delafossite CuGaO2, +1% biaxial strain in the (10-10) plane, other dimensions held / r2SCAN / lowest optical phonon frequency at Γ (imaginary shown as negative) 132.6 1/cm
Cs2TeF4Br2 in I4/mmm / PBEsol / GH 3.18 GPa / isotropic Young's modulus in the Voigt–Reuss–Hill (VRH) scheme 8.78 GPa / elastic stiffness coefficient c11 20.38 GPa / elastic stiffness coefficient c12 7.23 GPa / elastic stiffness coefficient c13 9.47 GPa / elastic stiffness coefficient c33 18.44 GPa
MgRuPb2O6 (magnesium ruthenium lead oxide) in C2/m / MACE-MPA-0 (machine-learned potential) / cell volume per atom 12.8 A^3/atom
Ni-Pd-Tl compound Ni3PdTl8 in Pm-3m / MACE-MPA-0 (machine-learned potential) / enthalpy of formation 0.14 eV/atom
RbKAuAs (rubidium potassium gold arsenide) in P21/m, -2.25% biaxial strain in the (010) plane / r2SCAN / elastic strain energy 4.631 meV/atom / direction-averaged in-plane stress σip (positive for tension) -1.082 GPa
ScHfNO2 in I212121 / WC (remark: doubtful: it includes the strain energy of another functional's geometry) / enthalpy of formation -2.98 eV/atom
ordered Mg0.5Zn0.5Se in R-3m / SevenNet-l3i5 (machine-learned potential) / enthalpy of formation -0.80 eV/atom
ScAg2Zn3 in P6/mmm / r2SCAN / ρλ product along [001] 10.31 10⁻¹⁶ Ω m²